Calculated properties

Formula & Space group & System & Theory & Remark & Result \\
\hline
(0001)-oriented MgZn2-type HfAl$_2$ surface & - & terminated by 3 Al, with Hf beneath & r2SCAN & - & electron work function 4.2 eV \\
BaNdInO4 & P21/c & (10-1) surface, ending in O over O and BaInO, from the bulk band edges & r2SCAN & 4f levels left out & E$_{vac}$ − E$_{VBM}$ 5.5 eV \\
CsScMo2O8 & P-3m1 & Ba on Cs's site & r2SCAN with HSE06 band edges & further charges may be stable & unpaired electron number in the q = +1 state 0.00; unpaired electron number in the q = 0 state 1 \\
PuI$_2$Cl & Immm & - & r2SCAN+rVV10 & - & E$_{exfol}$ 11.3 meV/Å^2; E$_{exfol}$/atom 69 meV/atom; monolayer E$_{vac}$ − E$_{VBM}$ 5.98 eV \\
C$_9$H$_7$NO$_4$Zn & C2/c & chlorine-for-oxygen substitution, site 8f at 0.06 0.1 0.57 & DD-RSH-CAM & further charges may be stable & (0/+) thermodynamic transition level above the valence band edge 4.00 eV; (0/+) thermodynamic transition level below the conduction band edge 2.39 eV \\
orthorhombic BaSi$_2$ & - & aluminum-for-silicon substitution, site 4c at 0.41 0.25 0.59, in the growth that favours it most & r2SCAN with HSE06 band edges & - & defect formation energy of the -1 charge state for E$_F$ at the valence band edge 1.58 eV \\
wurtzite ZnO & P6$_3$mc & arsenic diffusing interstitially, charge state +3 & r2SCAN & In r2SCAN a form with the displaced host atom further from the guest, or the host further rearranged, lies up to 0.4 eV below the lowest compact form & migration barrier in the (0 0 1) plane 0.90 eV; migration barrier ΔE$_m$ in all three dimensions (upper limit) 1.13 eV \\
(11$\bar{2}$0)-oriented MgZn$_7$O$_8$ surface & P3m1 & terminated by half a layer of Zn$_4$O$_4$, with MgZn$_3$O$_4$ beneath & r2SCAN & - & scalar surface stress ½ Tr f (positive if tensile) -0.7 N/m \\
(0001)-oriented BiSiTe$_3$ surface & P$\bar{3}$1m & terminated by 3 Te, with Si beneath & r2SCAN+rVV10 & - & cleavage energy 16.8 meV/Å^2; scalar surface stress ½ Tr f (positive if tensile) 0.1 N/m \\
ZrFe$_4$P$_2$ & P4$_2$/mnm & silicon dissolved at low concentration & r2SCAN & it replaces P; with a chemical potential of -1.21 eV for the replaced atom & solution energy referenced to the solute's elemental chemical potential -0.44 eV \\
orthorhombic Sb$_2$Se$_3$ & Pnma & antimony vacancy defect, site 4c at 0.03 0.25 0.17, in the growth that favours it most & r2SCAN+rVV10 with HSE06 band edges & further charges may be stable & E$_{form}$ (E$_F$ at midgap) 0.40 eV \\
(011)-oriented CaY$_4$Bi$_5$ surface & Immm & terminated by half a layer of Ca, with Bi beneath & r2SCAN+rVV10 & - & displacement of surface calcium atoms away from the middle of the slab -0.14 Å \\